[our DFT code (r2SCAN)] InSe, doped with 10^17.35 cm⁻³ Cd and 10^17 cm⁻³ Sn, grown at 650 °C with anion share 0.85: log₁₀ of the hole density in cm⁻³ = 16.99, log₁₀(compensating charge density/cm⁻³) = 16.83, log10 of the solubility limit in cm⁻³ = 18.01, supersaturation Δμ = -0.159 eV
[VASP (RPBE)] Cu on Ru(0001) at 100 Pa and 80 °C (remark: counted from water less hydrogen): energy of O* = 0.77 eV
[VASP (PBEsol with hybrid band edges)] 4H-SiC, doped with 10^18.05 cm⁻³ Ga, grown at 1400 °C with anion share 1 (remark: in holes, at the solubility limit): log10 of the doping limit in cm⁻³ = 14.92
[GGA-PBE] gadolinium yttrium platinum antimonide (Gd3Y2Pt2Sb) [#121]: site magnetic moment (max.) = 7.01 μB, net magnetization = 1.21 T, spin polarization ratio at the Fermi energy (absolute value) = 13 %, energy gain of the FM state over the most stable alternative spin configuration = 0.0 meV per magnetic atom
[r²SCAN] AgFSSr [#129]: ΔH_f = -2.27 eV/atom
[r²SCAN] gadolinium platinum aluminum silicide (Gd2PtAl4Si2) [#139], (001)-oriented surface: ΔE‡_diss(H2*, r²SCAN) = 0.52 eV, activation barrier E_a for dissociative adsorption of H2(g) calculated with the r2SCAN functional = 0.34 eV, dissociative chemisorption energy of H2 with fragments on neighbouring sites at the r²SCAN level = -0.34 eV, TS energy for H2 bond scission calculated with the r2SCAN meta-GGA = 0.34 eV, r2SCAN molecular adsorption energy of H2 = -0.17 eV
[r²SCAN] iron ruthenium silicide (FeRu4Si5) [#166]: volume = 12.0 A^3/atom
[our DFT code (r2SCAN)] 10^19.75 cm⁻³ Ga-doped germanium grown at a temperature of 900 °C (remark: in holes, at the solubility limit): log10 of the doping limit in cm⁻³ = 20.94
[r²SCAN] intermetallic Cs2Pd2Pt [#156], (0001)-oriented surface: surface energy = 0.06 J m⁻²
[VASP (PBE)] silicon (111) surface strained by +1% with bromine, chlorine and fluorine each occupying a third of the sites: E_grafting = -0.691 eV per site, ionisation potential = 5.76 eV, electron affinity energy = 5.25 eV
[r2SCAN+rVV10] cubic spinel In2S4Zn, (100)-oriented surface: surface energy = 0.69 J m⁻²
[r²SCAN] calcium lanthanum platinum germanide (CaLa2PtGe2) [#12], (100)-oriented surface: E_vac − E_F = 2.42 eV
[r²SCAN] lanthanum nitride (LaN) [#63]: calculated minimum vertical gap between the valence and conduction bands = 1.04 eV
[GGA-PBE] intermetallic BaYPb [#129]: site magnetic moment (max.) = 0.34 μB, net magnetization = 0.00 T, spin polarization ratio at the Fermi energy (absolute value) = 0.0 %, energy gain of the FM state over the most stable alternative spin configuration = -4 meV per magnetic atom
[VASP (PBE, half hole)] Cl–Si–Si–Br dimers: Si 2p chemical shift for the right-hand atom = 0.67 eV
[r²SCAN] beta-AlH3: theoretical density = 1.09 g cm⁻³, decomposition energy (negative if stable) = 10 meV/atom, cohesive energy of the solid = 2.71 eV/atom [experiment: AlH3 (R-3c): density 1.48 g/cm³, cohesive energy 2.67 eV per atom]